Computed values

We ran ωB97M-V//ωB97X-D3(BJ) on gaseous SiF2(dmp) (name: (3-dimethylaminopropyl)difluorosilicon) (remark: not checked against measurements) and found that its AEA (anion rearranges) is 1.42 eV.

When one Au atom on free-standing graphene with a N-substituted C monovacancy (3 N atoms replacing the rim atoms) is calculated with HSE06+rVV10 on r2SCAN+rVV10 geometries (remark: not checked against measurements), the out-of-plane migration barrier through the layer from the landing site is 4.05 eV.